Relaxed structures from a DFT study of interstitial Ca at the 30° Shockley partial in Si (Fd-3m)

They can include metastable forms and reference structures, such as a clean host or a free molecule. Learned potentials proposed many of the starting structures, and made any amorphous part.

The defect in the dipole's cell (CaSi576, charge +1, net moment 1 μB), relaxed in r2SCAN:
577
Lattice="20.5541 -18.8822 0.9265 19.5229 18.8822 -0.7957 0 0 15.3992" pbc="T T T"
Si 11.994 9.023 -0.316
Si 27.566 9.825 -0.27
Si 16.498 5.888 -0.155
Si 25.376 6.678 -0.19
Si 25.359 9.025 -0.193
Si 14.233 9.804 -0.202
Si 14.264 12.172 -0.178
Si 21.012 2.743 -0.057
Si 16.548 3.532 -0.09
Si 23.167 5.888 -0.137
Si 18.723 6.668 -0.13
Si 18.706 9.024 -0.142
Si 20.929 9.808 -0.14
Si 20.94 12.164 -0.108
Si 16.505 12.949 -0.114
Si 23.159 12.951 -0.135
Si 23.194 15.307 -0.066
Si 16.566 15.307 -0.036
Si 18.805 16.108 -0.015
Si 12.379 -0.411 0.141
Si 14.551 0.389 0.067
Si 21.116 0.39 0.052
Si 12.423 -2.778 0.266
Si 25.749 -2.752 0.257
Si 28.083 -6.666 0.404
Si 10.288 -6.034 0.434
Si 10.284 -3.725 0.436
Si 30.333 -5.878 0.506
Si 30.319 -3.489 0.458
Si 8.049 -6.725 0.553
Si 5.878 -2.772 0.671
Si 32.641 -2.756 0.856
Si 5.952 -0.392 0.85
Si 3.788 0.411 0.943
Si 39.549 -0.405 1.07
Si 37.357 0.406 1.127
Si 4.066 2.765 1.165
Si 6.335 3.53 1.246
Si 6.379 5.894 1.322
Si 32.983 -0.391 1.432
Si 33.125 3.614 1.438
Si 33.137 5.955 1.482
Si 8.629 6.644 1.52
Si 30.921 2.869 1.649
Si 28.698 6.715 1.599
Si 28.689 9.055 1.625
Si 10.879 9.829 1.584
Si 9.185 -0.624 1.718
Si 10.95 2.693 1.681
Si 13.136 5.876 1.681
Si 26.5 5.901 1.719
Si 15.358 9.028 1.736
Si 24.251 9.804 1.742
Si 24.34 2.749 1.835
Si 13.173 3.514 1.761
Si 26.536 3.548 1.764
Si 19.839 5.883 1.803
Si 15.366 6.666 1.755
Si 22.055 6.668 1.789
Si 22.036 9.02 1.78
Si 17.589 9.808 1.78
Si 17.61 12.167 1.813
Si 24.253 12.152 1.771
Si 19.838 12.954 1.827
Si 28.848 -0.374 1.933
Si 24.47 0.397 1.925
Si 17.676 2.744 1.857
Si 19.892 3.529 1.858
Si 19.89 15.311 1.902
Si 22.114 16.11 1.883
Si 15.596 -0.4 2.04
Si 22.267 -0.401 1.966
Si 11.245 0.367 2.038
Si 17.8 0.392 1.999
Si 17.968 -16.108 2.099
Si 20.195 -15.315 2.081
Si 20.177 -3.535 2.112
Si 15.726 -2.753 2.128
Si 22.394 -2.752 2.117
Si 20.242 -12.958 2.153
Si 15.827 -12.152 2.206
Si 22.473 -12.176 2.17
Si 15.824 -9.803 2.23
Si 22.489 -9.816 2.199
Si 18.04 -9.023 2.194
Si 24.723 -9.04 2.247
Si 18.017 -6.671 2.181
Si 24.711 -6.678 2.224
Si 13.571 -5.904 2.243
Si 20.235 -5.889 2.171
Si 13.528 -3.551 2.193
Si 26.898 -3.532 2.215
Si 11.387 -9.063 2.346
Si 26.946 -5.893 2.305
Si 9.17 -2.884 2.328
Si 29.128 -2.711 2.311
Si 29.202 -9.856 2.405
Si 11.376 -6.725 2.37
Si 30.946 0.623 2.363
Si 31.456 -6.672 2.476
Si 6.942 -5.955 2.497
Si 6.961 -3.617 2.546
Si 33.705 -5.918 2.667
Si 7.255 0.365 2.699
Si 33.768 -3.553 2.782
Si 36.032 -2.774 2.829
Si 2.716 -0.404 2.86
Si 0.526 0.403 2.915
Si 36.334 -0.424 3.066
Si 7.479 2.705 3.153
Si 34.201 0.425 3.262
Si 34.213 2.804 3.328
Si 32.029 6.721 3.424
Si 9.749 3.431 3.538
Si 29.788 3.715 3.535
Si 9.754 5.822 3.479
Si 29.79 6.026 3.534
Si 11.994 9.023 3.537
Si 11.989 6.643 3.58
Si 14.231 9.808 3.65
Si 27.58 9.811 3.577
Si 14.316 2.735 3.726
Si 27.644 2.786 3.691
Si 16.492 5.884 3.696
Si 23.177 5.887 3.709
Si 18.717 6.667 3.72
Si 25.387 6.679 3.654
Si 18.705 9.024 3.707
Si 25.366 9.028 3.654
Si 20.928 9.81 3.708
Si 14.259 12.178 3.682
Si 20.945 12.167 3.74
Si 16.5 12.95 3.743
Si 23.167 12.955 3.712
Si 27.693 0.425 3.821
Si 21.021 2.744 3.79
Si 16.54 3.526 3.762
Si 23.227 3.534 3.76
Si 16.558 15.309 3.83
Si 23.215 15.311 3.779
Si 18.796 16.107 3.844
Si 18.953 -0.395 3.914
Si 25.525 -0.401 3.887
Si 14.438 0.385 3.947
Si 21.156 0.392 3.888
Si 21.278 -16.112 4
Si 23.521 -15.32 4.024
Si 19.056 -2.748 4.026
Si 12.225 -0.429 4.047
Si 16.902 -15.298 4.052
Si 23.578 -12.961 4.098
Si 16.925 -12.944 4.115
Si 19.145 -12.164 4.088
Si 19.149 -9.808 4.116
Si 21.374 -9.029 4.12
Si 21.353 -6.673 4.104
Si 16.904 -5.89 4.106
Si 23.58 -5.896 4.133
Si 16.849 -3.538 4.053
Si 23.525 -3.541 4.062
Si 12.416 -2.774 4.123
Si 25.747 -2.746 4.103
Si 25.821 -12.188 4.164
Si 12.51 -9.829 4.243
Si 25.846 -9.821 4.186
Si 14.715 -9.025 4.165
Si 14.694 -6.677 4.156
Si 28.087 -9.044 4.302
Si 28.093 -6.666 4.255
Si 10.245 -5.913 4.291
Si 10.225 -3.553 4.3
Si 30.35 -3.464 4.295
Si 8.046 -6.724 4.403
Si 30.332 -5.851 4.357
Si 5.918 -2.791 4.513
Si 6.13 -0.429 4.638
Si 32.628 -2.738 4.681
Si 3.922 0.393 4.748
Si 30.938 0.613 4.79
Si 39.513 -0.409 4.969
Si 37.329 0.401 5.046
Si 4.085 2.757 5.005
Si 32.987 -0.413 5.085
Si 6.348 3.519 5.079
Si 6.387 5.887 5.163
Si 33.133 3.63 5.269
Si 33.142 5.966 5.329
Si 30.932 2.881 5.375
Si 8.633 6.643 5.366
Si 10.876 9.835 5.434
Si 10.922 2.679 5.546
Si 13.127 5.865 5.534
Si 28.693 6.725 5.494
Si 28.687 9.062 5.497
Si 13.158 3.498 5.616
Si 26.529 3.559 5.618
Si 19.841 5.884 5.648
Si 26.493 5.909 5.577
Si 15.359 6.659 5.606
Si 22.056 6.669 5.633
Si 15.356 9.022 5.584
Si 22.035 9.02 5.627
Si 17.589 9.803 5.63
Si 24.249 9.803 5.588
Si 24.249 12.15 5.624
Si 28.964 -0.371 5.672
Si 17.68 2.746 5.702
Si 24.335 2.75 5.692
Si 19.894 3.531 5.703
Si 17.614 12.162 5.661
Si 19.842 12.952 5.675
Si 19.898 15.309 5.748
Si 22.125 16.109 5.725
Si 15.629 -0.401 5.844
Si 22.244 -0.4 5.84
Si 17.823 0.394 5.817
Si 24.44 0.398 5.809
Si 20.191 -15.312 5.94
Si 17.965 -16.11 5.963
Si 20.24 -12.955 6.007
Si 22.47 -12.171 6.023
Si 22.489 -9.812 6.049
Si 18.042 -9.021 6.045
Si 18.016 -6.669 6.034
Si 20.233 -5.888 6.023
Si 13.534 -3.554 6.041
Si 20.176 -3.535 5.963
Si 15.731 -2.754 5.97
Si 22.392 -2.752 5.967
Si 11.09 0.348 5.988
Si 15.83 -12.146 6.053
Si 15.825 -9.799 6.081
Si 24.724 -9.034 6.098
Si 24.716 -6.672 6.073
Si 13.577 -5.907 6.085
Si 26.95 -5.883 6.149
Si 26.914 -3.517 6.061
Si 29.148 -2.697 6.133
Si 11.387 -9.064 6.171
Si 11.379 -6.728 6.171
Si 29.203 -9.857 6.253
Si 31.447 -6.666 6.323
Si 9.144 -2.873 6.306
Si 6.936 -5.958 6.351
Si 6.944 -3.622 6.424
Si 33.692 -5.907 6.525
Si 33.739 -3.54 6.616
Si 35.998 -2.767 6.684
Si 2.783 -0.404 6.664
Si 0.592 0.401 6.736
Si 7.09 0.394 6.653
Si 36.166 -0.404 6.945
Si 9.141 -0.621 6.962
Si 7.449 2.723 7.023
Si 33.965 0.426 7.075
Si 34.165 2.79 7.173
Si 9.746 5.827 7.332
Si 32.027 6.727 7.273
Si 9.734 3.439 7.394
Si 29.835 3.563 7.369
Si 29.826 5.921 7.378
Si 11.985 6.644 7.43
Si 11.993 9.023 7.383
Si 27.566 9.826 7.428
Si 27.647 2.777 7.531
Si 16.498 5.888 7.545
Si 25.372 6.685 7.503
Si 25.358 9.031 7.503
Si 14.232 9.806 7.498
Si 14.261 12.173 7.522
Si 27.817 0.431 7.59
Si 14.33 2.735 7.573
Si 21.01 2.744 7.64
Si 16.548 3.532 7.61
Si 23.215 3.539 7.608
Si 23.165 5.89 7.559
Si 18.723 6.668 7.569
Si 18.707 9.024 7.557
Si 20.93 9.808 7.559
Si 20.941 12.164 7.592
Si 16.502 12.95 7.586
Si 23.159 12.951 7.564
Si 23.195 15.306 7.634
Si 25.614 -0.396 7.71
Si 21.109 0.391 7.742
Si 16.562 15.309 7.664
Si 18.803 16.107 7.687
Si 21.294 -16.112 7.845
Si 12.38 -0.411 7.84
Si 18.908 -0.397 7.772
Si 14.552 0.388 7.767
Si 16.868 -15.31 7.903
Si 23.534 -15.322 7.865
Si 23.584 -12.963 7.942
Si 19.135 -12.169 7.94
Si 16.841 -3.536 7.904
Si 23.529 -3.536 7.91
Si 19.048 -2.749 7.876
Si 25.754 -2.744 7.945
Si 16.913 -12.953 7.966
Si 25.827 -12.194 8.008
Si 19.148 -9.812 7.966
Si 25.847 -9.825 8.033
Si 14.709 -9.028 8.016
Si 21.372 -9.03 7.971
Si 14.684 -6.679 8.009
Si 21.356 -6.673 7.953
Si 16.895 -5.889 7.958
Si 23.582 -5.893 7.981
Si 12.423 -2.778 7.966
Si 12.494 -9.81 8.094
Si 28.085 -9.045 8.15
Si 28.087 -6.665 8.103
Si 10.289 -6.034 8.134
Si 10.285 -3.725 8.136
Si 30.326 -3.452 8.141
Si 30.322 -5.843 8.206
Si 8.049 -6.724 8.251
Si 5.879 -2.773 8.371
Si 32.595 -2.725 8.532
Si 5.954 -0.393 8.552
Si 3.791 0.41 8.646
Si 39.549 -0.407 8.778
Si 37.357 0.401 8.835
Si 4.067 2.765 8.866
Si 6.335 3.529 8.946
Si 32.825 -0.388 8.991
Si 6.378 5.893 9.021
Si 33.114 3.618 9.132
Si 33.134 5.957 9.178
Si 8.628 6.644 9.22
Si 30.902 2.893 9.333
Si 28.693 6.725 9.299
Si 28.687 9.062 9.326
Si 10.876 9.833 9.28
Si 9.187 -0.625 9.418
Si 10.95 2.692 9.38
Si 26.522 3.572 9.448
Si 13.136 5.876 9.38
Si 26.492 5.919 9.414
Si 15.358 9.027 9.434
Si 24.251 9.804 9.441
Si 24.332 2.754 9.53
Si 13.174 3.514 9.461
Si 19.84 5.883 9.502
Si 15.366 6.665 9.455
Si 22.055 6.669 9.488
Si 22.036 9.02 9.48
Si 17.59 9.808 9.48
Si 17.61 12.167 9.511
Si 24.254 12.152 9.471
Si 19.838 12.953 9.527
Si 28.81 -0.386 9.575
Si 24.443 0.401 9.604
Si 17.677 2.745 9.557
Si 19.892 3.529 9.557
Si 19.89 15.31 9.602
Si 22.114 16.108 9.583
Si 15.598 -0.4 9.74
Si 22.248 -0.399 9.659
Si 11.247 0.367 9.738
Si 17.802 0.393 9.698
Si 17.967 -16.112 9.799
Si 20.193 -15.316 9.782
Si 20.175 -3.535 9.81
Si 15.727 -2.753 9.828
Si 22.391 -2.75 9.811
Si 20.241 -12.959 9.853
Si 15.824 -12.152 9.905
Si 22.472 -12.177 9.87
Si 15.823 -9.803 9.93
Si 22.487 -9.818 9.898
Si 18.04 -9.023 9.893
Si 24.721 -9.041 9.946
Si 18.016 -6.671 9.88
Si 24.707 -6.679 9.922
Si 13.572 -5.903 9.943
Si 20.234 -5.889 9.869
Si 13.528 -3.551 9.892
Si 26.894 -3.531 9.91
Si 30.87 0.618 9.877
Si 11.387 -9.06 10.047
Si 26.939 -5.893 9.999
Si 9.171 -2.884 10.028
Si 29.115 -2.705 9.99
Si 29.201 -9.856 10.102
Si 11.376 -6.723 10.071
Si 31.45 -6.668 10.162
Si 6.943 -5.957 10.197
Si 6.963 -3.618 10.246
Si 33.697 -5.913 10.364
Si 33.746 -3.548 10.436
Si 7.258 0.365 10.4
Si 36.012 -2.776 10.522
Si 2.717 -0.406 10.563
Si 0.527 0.402 10.618
Si 36.277 -0.422 10.753
Si 34.113 0.401 10.84
Si 7.479 2.705 10.853
Si 34.198 2.779 11.01
Si 32.026 6.72 11.122
Si 9.749 3.431 11.237
Si 29.779 3.724 11.225
Si 9.754 5.822 11.178
Si 29.785 6.033 11.235
Si 11.994 9.024 11.232
Si 11.989 6.644 11.278
Si 14.232 9.808 11.348
Si 27.581 9.811 11.281
Si 27.604 0.463 11.392
Si 14.317 2.735 11.426
Si 27.624 2.818 11.373
Si 16.493 5.883 11.396
Si 23.176 5.889 11.41
Si 18.718 6.666 11.42
Si 25.385 6.684 11.355
Si 18.706 9.023 11.406
Si 25.365 9.032 11.355
Si 20.929 9.809 11.409
Si 14.258 12.177 11.372
Si 20.946 12.166 11.44
Si 16.498 12.95 11.44
Si 23.168 12.953 11.412
Si 21.02 2.745 11.49
Si 16.542 3.526 11.462
Si 23.225 3.536 11.459
Si 16.553 15.309 11.517
Si 23.216 15.31 11.479
Si 18.791 16.107 11.541
Si 18.953 -0.394 11.616
Si 25.471 -0.401 11.572
Si 14.44 0.385 11.648
Si 21.156 0.393 11.59
Si 21.278 -16.113 11.699
Si 16.886 -15.308 11.746
Si 23.521 -15.32 11.724
Si 19.057 -2.748 11.726
Si 12.227 -0.429 11.747
Si 16.918 -12.952 11.812
Si 23.577 -12.962 11.797
Si 19.139 -12.169 11.787
Si 19.146 -9.812 11.815
Si 21.371 -9.032 11.82
Si 21.349 -6.676 11.804
Si 16.904 -5.89 11.806
Si 23.576 -5.898 11.831
Si 16.849 -3.538 11.753
Si 23.515 -3.542 11.76
Si 12.417 -2.774 11.823
Si 25.733 -2.743 11.79
Si 25.82 -12.189 11.863
Si 12.509 -9.83 11.943
Si 25.844 -9.822 11.884
Si 14.714 -9.026 11.864
Si 14.694 -6.677 11.856
Si 28.088 -6.667 11.948
Si 28.085 -9.046 12
Si 10.245 -5.913 11.992
Si 30.328 -5.856 12.049
Si 10.226 -3.552 12
Si 30.339 -3.47 11.969
Si 8.046 -6.724 12.105
Si 5.919 -2.792 12.213
Si 6.132 -0.43 12.338
Si 30.86 0.618 12.304
Si 32.621 -2.75 12.362
Si 3.925 0.393 12.447
Si 32.943 -0.403 12.725
Si 39.493 -0.408 12.663
Si 37.3 0.402 12.725
Si 4.085 2.756 12.704
Si 6.348 3.519 12.779
Si 6.387 5.887 12.862
Si 33.123 3.606 12.954
Si 33.135 5.949 13.024
Si 30.916 2.855 13.057
Si 8.633 6.642 13.065
Si 10.877 9.829 13.132
Si 28.801 -0.375 13.216
Si 10.923 2.679 13.245
Si 13.127 5.866 13.233
Si 28.694 6.72 13.2
Si 28.688 9.059 13.201
Si 13.158 3.499 13.315
Si 26.524 3.563 13.315
Si 19.841 5.884 13.349
Si 26.492 5.912 13.278
Si 15.36 6.659 13.305
Si 22.057 6.668 13.335
Si 15.356 9.022 13.283
Si 22.035 9.019 13.328
Si 17.589 9.803 13.329
Si 24.25 9.801 13.291
Si 24.249 12.149 13.325
Si 17.681 2.746 13.403
Si 24.332 2.753 13.393
Si 19.896 3.53 13.405
Si 17.614 12.163 13.358
Si 19.842 12.952 13.373
Si 19.897 15.309 13.444
Si 22.124 16.109 13.423
Si 15.63 -0.401 13.545
Si 22.245 -0.4 13.547
Si 17.826 0.394 13.521
Si 24.44 0.401 13.515
Si 20.187 -15.315 13.637
Si 17.958 -16.111 13.656
Si 20.237 -12.958 13.705
Si 22.468 -12.173 13.722
Si 22.487 -9.814 13.749
Si 18.039 -9.025 13.745
Si 18.014 -6.672 13.734
Si 20.232 -5.89 13.723
Si 13.534 -3.555 13.741
Si 20.174 -3.536 13.664
Si 15.732 -2.754 13.67
Si 22.39 -2.752 13.668
Si 11.09 0.348 13.687
Si 15.823 -12.155 13.75
Si 15.821 -9.805 13.78
Si 24.722 -9.037 13.797
Si 24.71 -6.675 13.772
Si 13.577 -5.907 13.785
Si 26.947 -5.893 13.845
Si 26.873 -3.528 13.757
Si 29.105 -2.72 13.791
Si 11.388 -9.066 13.872
Si 11.38 -6.729 13.871
Si 29.202 -9.858 13.951
Si 31.451 -6.671 14.009
Si 9.144 -2.873 14.006
Si 6.936 -5.958 14.052
Si 6.944 -3.621 14.124
Si 33.695 -5.915 14.22
Si 33.744 -3.546 14.299
Si 36.003 -2.775 14.38
Si 2.778 -0.404 14.359
Si 0.585 0.402 14.426
Si 7.091 0.394 14.352
Si 36.16 -0.413 14.634
Si 9.142 -0.62 14.661
Si 7.449 2.724 14.723
Si 33.957 0.43 14.771
Si 34.163 2.795 14.87
Ca 30.882 -0.524 15.039
Si 9.746 5.827 15.032
Si 32.031 6.717 14.972
Si 9.734 3.44 15.093
Si 29.844 3.534 15.073
Si 29.834 5.903 15.08
Si 11.985 6.644 15.13
Si 27.646 2.775 15.227
Si 27.819 0.429 15.287
Si 14.33 2.735 15.272
Si 23.218 3.536 15.312
Si 25.615 -0.41 15.418
Si 21.292 -16.112 15.542
Si 18.913 -0.397 15.476
Si 16.87 -15.311 15.599
Si 23.533 -15.322 15.564
Si 23.584 -12.962 15.641
Si 19.134 -12.17 15.638
Si 16.841 -3.536 15.604
Si 23.523 -3.539 15.612
Si 19.049 -2.75 15.578
Si 16.91 -12.953 15.663
Si 25.827 -12.194 15.708
Si 19.146 -9.813 15.665
Si 25.847 -9.824 15.732
Si 14.708 -9.031 15.715
Si 21.372 -9.031 15.67
Si 14.683 -6.681 15.709
Si 21.355 -6.674 15.653
Si 16.894 -5.89 15.658
Si 23.582 -5.896 15.682
Si 12.494 -9.817 15.793
Si 28.088 -9.047 15.85
